Computed values

amorphous SiOCN with 11% H (modelled as Si40O40N18C10H14), one HCl molecule, at one cell's bottleneck, in a ring of 9 Si, 2 C, 4 N and 3 O atoms, centred 1.8 Å from the nearest atom of the undisturbed glass, closest contact H to H 1.91 Å / transition-state theory on r2SCAN+rVV10 (remark: not checked against measurements; the glass is a bond-switching model; for the intact gas, which may also react with the glass; uncertain by an order of magnitude or more; a real film may be far more permeable) / log10 of the permeability in mol/(m s Pa) (that cell's, dilute gas, 200 °C): -27.4 / log10 of the permeability in mol/(m s Pa) (that cell's, dilute gas, 400 °C): -23.8
amorphous SiO2 of low density, one Xe atom / transition-state theory on r2SCAN+rVV10 (remark: not checked against measurements; the glass is a bond-switching model; may hold only below about 10^4 Pa; uncertain by an order of magnitude or more; a real film may be far more permeable; in some cells the top is approximate, as no saddle converged) / log10 of the permeability in mol/(m s Pa) (dilute gas, 25 °C, median over 5 cells): -21.3
PSG with a 1:8 P:Si atomic ratio (modeled as Si32P4O74), one CH4 molecule / transition-state theory on r2SCAN on r2SCAN+rVV10 geometries (remark: not checked against measurements; the glass is a bond-switching model; uncertain by an order of magnitude or more; a real film may be far more permeable; in some cells the gas only turns or shifts at the saddle, or counted from a lower form of the glass, or one of the path's saddles is unconfirmed, so the barrier may be too low) / log10 of the permeability in mol/(m s Pa) (dilute gas, 25 °C, median over 5 cells): -42.9 / log10 of the permeability in mol/(m s Pa) (dilute gas, 200 °C, median over 5 cells): -32.8 / log10 of the permeability in mol/(m s Pa) (dilute gas, 400 °C, median over 5 cells): -27.6 / log10 of the permeability in mol/(m s Pa) (dilute gas, 900 °C, median over 5 cells): -22.2
amorphous carbon hydrogenated to 36 at.% H (model composition C96H54), one NH3 molecule / transition-state theory on rev-vdW-DF2 on r2SCAN+rVV10 geometries (remark: not checked against measurements; the glass is a bond-switching model; for the intact gas, which may also react with the glass; uncertain by an order of magnitude or more; a real film may be far more permeable) / log10 of the permeability in mol/(m s Pa) (dilute gas, 200 °C, median over 5 cells): -33.8 / log10 of the permeability in mol/(m s Pa) (dilute gas, 400 °C, median over 5 cells): -28.3